Calculated properties

DD-r2SCAN gives platinum on a lattice site next to a fluorine interstitial in diamond cubic elemental silicon (total spin moment of 0 μB in the +1 charge state and 1 μB in the 0 charge state, with a metastable structure in the +1 charge state) (remark: such values missed their lab check) a vertical emission energy for radiative electron capture at charge state +1 of 0.49 eV, a vertical optical transition energy for electron ionization at q = 0 of 0.71 eV, a vertical optical emission energy, defect to valence band, charge 0 before capture of 0.44 eV and a vertical optical ionization energy, hole to the valence band, initial charge state +1 of 0.66 eV.

r²SCAN gives sulfur on the oxygen site next to a hydrogen interstitial in monoclinic hafnium(IV) oxide (at the O site with 3 Hf neighbors (average distance 2.08 Å), spin moment 0 μB in the +3 charge state and 1 μB in the +2 charge state) (remark: it has rearranged away from the named sites; one charge is never the lowest (negative U); such energies were too low in their lab check) a vertical emission energy for radiative electron capture at charge state +3 of 0.94 eV.

DD-r2SCAN gives Zn on Si's site in 4H-SiC (P63mc) (on the hexagonal site of Si, net spin 2 μB at charge 0 and 1 μB at charge -1, in a metastable form at charge 0 and -1) (remark: the spin is unsure; such values missed their lab check) a vertical emission energy for radiative electron capture at charge state 0 of 2.31 eV, a vertical optical transition energy for electron ionization at q = -1 of 2.95 eV, a vertical optical emission energy, defect to valence band, charge -1 before capture of 0.55 eV and a vertical optical ionization energy, hole to the valence band, initial charge state 0 of 1.19 eV.

HISS predicts that a vacant oxygen site next to a hydrogen interstitial in ordered Hf0.5Zr0.5O2 (Pc, monoclinic) (O position, neighbour shell 2 Hf + 2 Zr averaging 2.19 Å, spin moment 1 μB at q = 0, 0 μB at q = -1, metastable at q = 0) (remark: one charge is never the lowest (negative U); the host also self-traps holes; such values missed their lab check) has a vertical optical emission energy, defect to valence band, charge -1 before capture of 4.31 eV and a vertical optical ionization energy, hole to the valence band, initial charge state 0 of 6.49 eV.